Simulation summary

crystal  space group  method  result
orthorhombic SnAlMg6  Amm2  r²SCAN  bare conduction-electron plasma energy E_p 6.30 eV; minimum unscreened ħω_p over polarizations 6.04 eV; ħω of the lowest plasmon 12.17 eV; Q_LSP (−ε′/ε″) at 633 nm 1.7; fraction of incident sunlight absorbed by an opaque specimen 15 %; luminous transmittance of a 10 nm thick film 16 %
orthorhombic Pt5RhSc2  Pbam  r²SCAN  bare conduction-electron plasma energy E_p 4.75 eV; minimum unscreened ħω_p over polarizations 4.54 eV; ħω of the lowest plasmon 11.61 eV; fraction of incident sunlight absorbed by an opaque specimen 41 %; luminous transmittance of a 10 nm thick film 14 %; hyperbolic bandwidth 0.00 eV
tetragonal YB2C  P42/mbc  r²SCAN  bare conduction-electron plasma energy E_p 2.19 eV; minimum unscreened ħω_p over polarizations 1.83 eV; ħω of the lowest plasmon 17.24 eV; fraction of incident sunlight absorbed by an opaque specimen 53 %; luminous transmittance of a 10 nm thick film 52 %; hyperbolic bandwidth 0.00 eV
tetragonal AlAuAg2  I4/mmm  r²SCAN  bare conduction-electron plasma energy E_p 7.44 eV; minimum unscreened ħω_p over polarizations 6.12 eV; Q_LSP (−ε′/ε″) at 633 nm 1.0; fraction of incident sunlight absorbed by an opaque specimen 22 %; luminous transmittance of a 10 nm thick film 26 %; hyperbolic bandwidth 0.00 eV
Ni6Zn2CN  P4/mmm  r²SCAN  bare conduction-electron plasma energy E_p 3.23 eV; minimum unscreened ħω_p over polarizations 2.92 eV; ħω of the lowest plasmon 15.97 eV; fraction of incident sunlight absorbed by an opaque specimen 48 %; luminous transmittance of a 10 nm thick film 33 %; hyperbolic bandwidth 0.00 eV
rhombohedral Al3SrGe3  R-3  r²SCAN  bare conduction-electron plasma energy E_p 2.79 eV; minimum unscreened ħω_p over polarizations 2.00 eV; ħω of the lowest plasmon 13.80 eV; fraction of incident sunlight absorbed by an opaque specimen 62 %; luminous transmittance of a 10 nm thick film 45 %; hyperbolic bandwidth 0.00 eV
orthorhombic RhLa2  Cmcm  r²SCAN  bare conduction-electron plasma energy E_p 3.46 eV; minimum unscreened ħω_p over polarizations 2.97 eV; ħω of the lowest plasmon 10.87 eV; Q_LSP (−ε′/ε″) at 633 nm 0.31; fraction of incident sunlight absorbed by an opaque specimen 40 %; luminous transmittance of a 10 nm thick film 30 %
tetragonal Sn8IrSr2  P4/mmm  r²SCAN  bare conduction-electron plasma energy E_p 3.38 eV; minimum unscreened ħω_p over polarizations 2.63 eV; ħω of the lowest plasmon 13.31 eV; Q_LSP (−ε′/ε″) at 633 nm 0.64; fraction of incident sunlight absorbed by an opaque specimen 29 %; luminous transmittance of a 10 nm thick film 19 %
Ta2Nb3W  Cmmm  r²SCAN  bare conduction-electron plasma energy E_p 7.25 eV; minimum unscreened ħω_p over polarizations 6.91 eV; ħω of the lowest plasmon 11.72 eV; Q_LSP (−ε′/ε″) at 633 nm 0.02; fraction of incident sunlight absorbed by an opaque specimen 33 %; luminous transmittance of a 10 nm thick film 24 %
monoclinic Al2Au6Pd  C2/m  r²SCAN  bare conduction-electron plasma energy E_p 6.31 eV; minimum unscreened ħω_p over polarizations 5.67 eV; Q_LSP (−ε′/ε″) at 633 nm 1.1; fraction of incident sunlight absorbed by an opaque specimen 28 %; luminous transmittance of a 10 nm thick film 36 %; hyperbolic bandwidth 0.00 eV
tetragonal In2Au6Cu  P42/mnm  r²SCAN  bare conduction-electron plasma energy E_p 6.89 eV; Q_LSP (−ε′/ε″) at 633 nm 1.4; fraction of incident sunlight absorbed by an opaque specimen 21 %; luminous transmittance of a 10 nm thick film 31 %; hyperbolic bandwidth 0.00 eV; interband ε_2 averaged over 800–2500 nm 49
orthorhombic Al4PdIrBa2  Amm2  r²SCAN  bare conduction-electron plasma energy E_p 3.49 eV; minimum unscreened ħω_p over polarizations 2.47 eV; ħω of the lowest plasmon 11.65 eV; Q_LSP (−ε′/ε″) at 633 nm 0.35; fraction of incident sunlight absorbed by an opaque specimen 44 %; luminous transmittance of a 10 nm thick film 46 %
hexagonal SnAl5La5  P-6m2  r²SCAN  bare conduction-electron plasma energy E_p 2.10 eV; minimum unscreened ħω_p over polarizations 2.01 eV; ħω of the lowest plasmon 12.48 eV; fraction of incident sunlight absorbed by an opaque specimen 42 %; luminous transmittance of a 10 nm thick film 20 %; hyperbolic bandwidth 0.00 eV
tetragonal Y2GeSe  I41/amd  r2SCAN+rVV10  bare conduction-electron plasma energy E_p 1.84 eV; ħω of the lowest plasmon 15.90 eV; fraction of incident sunlight absorbed by an opaque specimen 60 %; luminous transmittance of a 10 nm thick film 42 %; hyperbolic bandwidth 0.00 eV; interband ε_2 averaged over 800–2500 nm 15
tetragonal Al8RhSc2  P4/mmm  r²SCAN  bare conduction-electron plasma energy E_p 4.65 eV; minimum unscreened ħω_p over polarizations 3.39 eV; ħω of the lowest plasmon 16.16 eV; fraction of incident sunlight absorbed by an opaque specimen 42 %; luminous transmittance of a 10 nm thick film 18 %; hyperbolic bandwidth 0.00 eV
La4PdTe3  Cmmm  r2SCAN+rVV10  bare conduction-electron plasma energy E_p 2.39 eV; minimum unscreened ħω_p over polarizations 1.79 eV; ħω of the lowest plasmon 11.07 eV; fraction of incident sunlight absorbed by an opaque specimen 60 %; luminous transmittance of a 10 nm thick film 58 %; hyperbolic bandwidth 0.00 eV
orthorhombic GaAu2Mg5  Pbam  r²SCAN  bare conduction-electron plasma energy E_p 5.15 eV; minimum unscreened ħω_p over polarizations 4.77 eV; ħω of the lowest plasmon 11.82 eV; Q_LSP (−ε′/ε″) at 633 nm 1.2; fraction of incident sunlight absorbed by an opaque specimen 20 %; luminous transmittance of a 10 nm thick film 19 %
trigonal Hf6C  P-31m  r²SCAN  bare conduction-electron plasma energy E_p 2.40 eV; minimum unscreened ħω_p over polarizations 2.16 eV; ħω of the lowest plasmon 8.78 eV; fraction of incident sunlight absorbed by an opaque specimen 46 %; luminous transmittance of a 10 nm thick film 21 %; hyperbolic bandwidth 0.00 eV
KAmSe2  R-3m  r2SCAN+rVV10  bare conduction-electron plasma energy E_p 1.56 eV; minimum unscreened ħω_p over polarizations 0.51 eV; ħω of the lowest plasmon 0.93 eV; width of the transparency window above the plasmon 0.00 eV; fraction of incident sunlight absorbed by an opaque specimen 80 %; luminous transmittance of a 10 nm thick film 67 %
BaCaMg2In4  R-3m  r²SCAN  bare conduction-electron plasma energy E_p 3.35 eV; minimum unscreened ħω_p over polarizations 2.92 eV; ħω of the lowest plasmon 10.33 eV; Q_LSP (−ε′/ε″) at 633 nm 0.32; fraction of incident sunlight absorbed by an opaque specimen 34 %; luminous transmittance of a 10 nm thick film 19 %
orthorhombic Sn4CuNiCa2  Amm2  r²SCAN  bare conduction-electron plasma energy E_p 4.42 eV; minimum unscreened ħω_p over polarizations 3.44 eV; ħω of the lowest plasmon 13.07 eV; fraction of incident sunlight absorbed by an opaque specimen 46 %; luminous transmittance of a 10 nm thick film 28 %; hyperbolic bandwidth 0.00 eV
trigonal HfAl2Sr3O9  P-3m1  r²SCAN  bare conduction-electron plasma energy E_p 1.88 eV; minimum unscreened ħω_p over polarizations 1.62 eV; ħω of the lowest plasmon 1.43 eV; width of the transparency window above the plasmon 5.03 eV; fraction of incident sunlight absorbed by an opaque specimen 71 %; luminous transmittance of a 10 nm thick film 95 %
ScPTe  Pmm2  r2SCAN+rVV10  bare conduction-electron plasma energy E_p 2.17 eV; minimum unscreened ħω_p over polarizations 0.25 eV; ħω of the lowest plasmon 16.94 eV; fraction of incident sunlight absorbed by an opaque specimen 60 %; luminous transmittance of a 10 nm thick film 33 %; hyperbolic bandwidth 0.06 eV
orthorhombic V4Ge2C  Pbam  r²SCAN  bare conduction-electron plasma energy E_p 2.58 eV; minimum unscreened ħω_p over polarizations 2.14 eV; ħω of the lowest plasmon 20.31 eV; fraction of incident sunlight absorbed by an opaque specimen 44 %; luminous transmittance of a 10 nm thick film 19 %; hyperbolic bandwidth 0.00 eV
tetragonal In4Rh5Ta  P4/mmm  r²SCAN  bare conduction-electron plasma energy E_p 4.49 eV; minimum unscreened ħω_p over polarizations 4.13 eV; ħω of the lowest plasmon 12.35 eV; fraction of incident sunlight absorbed by an opaque specimen 43 %; luminous transmittance of a 10 nm thick film 27 %; hyperbolic bandwidth 0.00 eV
HfTiSn  P63/mmc  r²SCAN  bare conduction-electron plasma energy E_p 1.55 eV; minimum unscreened ħω_p over polarizations 1.22 eV; ħω of the lowest plasmon 16.22 eV; fraction of incident sunlight absorbed by an opaque specimen 44 %; luminous transmittance of a 10 nm thick film 26 %; hyperbolic bandwidth 0.00 eV
hexagonal In3IrMg3  P63/mmc  r²SCAN  bare conduction-electron plasma energy E_p 4.77 eV; minimum unscreened ħω_p over polarizations 4.27 eV; ħω of the lowest plasmon 12.34 eV; Q_LSP (−ε′/ε″) at 633 nm 0.39; fraction of incident sunlight absorbed by an opaque specimen 33 %; luminous transmittance of a 10 nm thick film 19 %
rhombohedral InGe6Se8  R-3  r2SCAN+rVV10  bare conduction-electron plasma energy E_p 1.37 eV; minimum unscreened ħω_p over polarizations 1.08 eV; ħω of the lowest plasmon 0.82 eV; width of the transparency window above the plasmon 0.00 eV; fraction of incident sunlight absorbed by an opaque specimen 65 %; luminous transmittance of a 10 nm thick film 36 %
orthorhombic RhLa2Ge3  Fmmm  r²SCAN  bare conduction-electron plasma energy E_p 1.65 eV; ħω of the lowest plasmon 13.43 eV; fraction of incident sunlight absorbed by an opaque specimen 50 %; luminous transmittance of a 10 nm thick film 26 %; hyperbolic bandwidth 0.00 eV; interband ε_2 averaged over 800–2500 nm 27
tetragonal CrTa3  P4/mmm  r²SCAN  bare conduction-electron plasma energy E_p 6.53 eV; minimum unscreened ħω_p over polarizations 4.91 eV; ħω of the lowest plasmon 21.99 eV; Q_LSP (−ε′/ε″) at 633 nm 0.04; fraction of incident sunlight absorbed by an opaque specimen 37 %; luminous transmittance of a 10 nm thick film 23 %
monoclinic ScCuNaTe3  P21/m  r2SCAN+rVV10  bare conduction-electron plasma energy E_p 2.63 eV; minimum unscreened ħω_p over polarizations 0.39 eV; ħω of the lowest plasmon 1.38 eV; width of the transparency window above the plasmon 0.00 eV; fraction of incident sunlight absorbed by an opaque specimen 67 %; luminous transmittance of a 10 nm thick film 57 %
tetragonal MgLaCa  P4/nmm  r²SCAN  bare conduction-electron plasma energy E_p 3.19 eV; ħω of the lowest plasmon 9.87 eV; Q_LSP (−ε′/ε″) at 633 nm 0.85; fraction of incident sunlight absorbed by an opaque specimen 32 %; luminous transmittance of a 10 nm thick film 37 %; hyperbolic bandwidth 0.00 eV